Computed values

| crystal | symmetry | theory | result | experiment |
|---|---|---|---|---|
| rhombohedral Se1 Te1 Y2 | R3m, No. 160 | r2SCAN+rVV10 | D_calc 6.08 g/cm3; energy relative to competing phases 15 meV per atom; cohesive energy (E_coh) 5.31 eV/atom; N(E_F) 0.10 per eV per atom | - |
| Li3PS4 | I-42m | r²SCAN | D_calc 1.91 g/cm3; energy relative to competing phases 10 meV per atom; cohesive energy (E_coh) 3.55 eV/atom | - |
| monoclinic Ag2 Cd1 S2 Se2 Sn1 | C2, No. 5 | r2SCAN+rVV10 | D_calc 5.40 g/cm3; energy relative to competing phases 20 meV per atom; cohesive energy (E_coh) 3.24 eV/atom | - |
| orthorhombic Cs2 Te3 | Immm, No. 71 | r2SCAN+rVV10 | D_calc 5.01 g/cm3; energy relative to competing phases -17 meV per atom; cohesive energy (E_coh) 2.72 eV/atom | - |
| triclinic As8 Na1 O32 Sr3 Zr4 | P1, No. 1 | r2SCANh | D_calc 4.07 g/cm3; energy relative to competing phases 51 meV per atom | - |
| triclinic O32 Si1 Zr15 | P1, No. 1 | r²SCAN | D_calc 5.65 g/cm3; energy relative to competing phases 51 meV per atom; cohesive energy (E_coh) 7.42 eV/atom | - |
| monoclinic Ag2 Ca2 Hg1 | C2/m, No. 12 | r2SCAN+rVV10 | D_calc 6.90 g/cm3; energy relative to competing phases 21 meV per atom; cohesive energy (E_coh) 2.68 eV/atom; N(E_F) 0.45 per eV per atom | - |
| BeZnSn2As4 | I-4 | r2SCAN+rVV10 | D_calc 5.42 g/cm3; energy relative to competing phases 5 meV per atom; cohesive energy (E_coh) 3.34 eV/atom | - |
| triclinic F40 Mg7 Sb8 Sn1 | P1, No. 1 | r²SCAN | D_calc 4.24 g/cm3; energy relative to competing phases 50 meV per atom; cohesive energy (E_coh) 4.20 eV/atom | - |
| cubic Cu3 Sc1 | Pm-3m, No. 221 | r²SCAN | D_calc 6.83 g/cm3; energy relative to competing phases 207 meV per atom; N(E_F) 0.61 per eV per atom | - |
| orthorhombic Cr1 Li1 O4 Ti1 | Imma, No. 74 | r²SCAN | D_calc 3.97 g/cm3; energy relative to competing phases -7 meV per atom; cohesive energy (E_coh) 5.84 eV/atom | - |
| cubic Rh15 Sn1 Y16 | Fm-3m, No. 225 | r²SCAN | D_calc 7.86 g/cm3; energy relative to competing phases 35 meV per atom; cohesive energy (E_coh) 5.55 eV/atom; N(E_F) 0.42 per eV per atom | - |
| monoclinic Ba2 O6 Sr1 U1 | P21/c, No. 14 | r2SCAN+rVV10 | D_calc 6.72 g/cm3; energy relative to competing phases -33 meV per atom; cohesive energy (E_coh) 6.34 eV/atom | - |
| Sc2Mg2Ru | I4/mmm | r²SCAN | D_calc 3.86 g/cm3; energy relative to competing phases -7 meV per atom; cohesive energy (E_coh) 3.90 eV/atom; N(E_F) 0.45 per eV per atom | - |
| chalcopyrite ZnGeAs2 | - | r²SCAN | D_calc 5.30 g/cm3; energy relative to competing phases -61 meV per atom; cohesive energy (E_coh) 3.00 eV/atom | density = 5.32 g/cm³ (chalcopyrite) |
| monoclinic Bi1 Mo1 O4 | P21/c, No. 14 | r2SCAN+rVV10 | D_calc 7.57 g/cm3; energy relative to competing phases 54 meV per atom; cohesive energy (E_coh) 5.16 eV/atom | - |
| triclinic Ba16 Ge1 S32 Sn7 | P1, No. 1 | r2SCAN+rVV10 | D_calc 4.29 g/cm3; energy relative to competing phases 2 meV per atom; cohesive energy (E_coh) 4.59 eV/atom | - |
| tetragonal O1 Po1 Sr2 | P4/nmm, No. 129 | r²SCAN | D_calc 5.88 g/cm3; energy relative to competing phases -5 meV per atom; cohesive energy (E_coh) 4.53 eV/atom | - |
| orthorhombic B2 C2 Mo3 Ta1 | Amm2, No. 38 | r²SCAN | D_calc 10.15 g/cm3; energy relative to competing phases 34 meV per atom; cohesive energy (E_coh) 7.02 eV/atom; N(E_F) 0.25 per eV per atom | - |
| trigonal Au1 Bi2 | P-3m1, No. 164 | r2SCAN+D4 | D_calc 12.14 g/cm3; N(E_F) 0.453 per eV per atom | - |
| monoclinic Cu2 Hg1 S3 Se1 Sn1 | Cm, No. 8 | r²SCAN | D_calc 5.83 g/cm3; energy relative to competing phases 26 meV per atom; cohesive energy (E_coh) 3.23 eV/atom; N(E_F) 0.00 per eV per atom | - |
| NdThCo4 | Pmmm | r²SCAN | D_calc 9.01 g/cm3; energy relative to competing phases 24 meV per atom; N(E_F) 0.66 per eV per atom | - |
| monoclinic O6 Si2 Zr1 | C2/c, No. 15 | r2SCAN+rVV10 | D_calc 3.53 g/cm3; energy relative to competing phases 72 meV per atom; cohesive energy (E_coh) 6.87 eV/atom | - |
| tetragonal zircon BiVO4 | - | r2SCAN+rVV10 | D_calc 6.31 g/cm3; energy relative to competing phases 18 meV per atom; cohesive energy (E_coh) 5.28 eV/atom | density = 6.25 g/cm³ (dreyerite, X-ray) |